Computed values

MACE-MPA-0 (machine-learned potential) gives LaCuGe (space group P-6m2) (+1.5% biaxial strain in the (0001) plane) an atomic volume of 22.8 Å³/atom.
HSE06+D3(BJ) predicts that the mercury fluoride HgF (space group I4/mmm) has a calculated band gap of 1.91 eV.